Calculated properties

We ran DFT-PBEsol on AgCu2O4 [P-1, #2] (P-1 ordering, 67% unlike pairs) and found that its average DOS within approximately ±0.4 eV of the Fermi level is 0.458 states/eV per atom.
When NpBr3 [P63/m] (+2.4% biaxial strain in the (0001) plane) is calculated with DFT-PBEsol, the magnetization M is 1.00 μB per atom.
We ran HSE12 on C14H8S2 [P2_1/c, #14] (remark: doubtful) and found that its direction-averaged hole mass m_h (harmonic mean) is 4.833 m_e.
We ran rMS-RPBEl on Zn4STe3 [R3m] and found that its formation energy is -0.45 eV per atom.
We ran DFT-r2SCAN on Sc3Pd [Cmcm, #63] and found that its formation energy is -0.47 eV per atom.
When Fe4Co8Al3Si [Pm-3m] is calculated with PET-OMat-S (machine-learned potential) (remark: without LO-TO splitting), the maximum zone-center phonon frequency (no LO-TO splitting) is 365 cm-1.
When K2NiF4-type La2NiO4 (+4.5% uniaxial deformation along [001], cell otherwise fixed) is calculated with PBEsol+DMFT (remark: not the ground state), the calculated band gap E_g is 0.77 eV. As measured, unstrained La2NiO4 (K2NiF4 type, I4/mmm) has a band gap of 4.0 eV.
When Pb3TaTi2O9 [P-3m1, #164] is calculated with vdW-DF, the average DOS within approximately ±0.4 eV of the Fermi level is 0.252 states/eV per atom.
We ran DFT-HSE06 on Ca3SeTe2 [P-3m1, #164] and found that its compression modulus is 43 GPa.
We ran HSE06+D3 on CSe2 [P42/mnm] (at 0.5 GPa, started as P42/mnm) and found that its H − H(Cmce) is 19.01 meV/atom.
When Ru2PtPdNi4 [Pmm2, #25] ((010) biaxial strain, ε = +2%) is calculated with DFT-PBEsol, the calculated band gap E_g is 0.00 eV.
We ran PET-OMat-S (machine-learned potential) on Lu6P3As2Bi [C2/m, #12] and found that its formation energy is -1.36 eV per atom.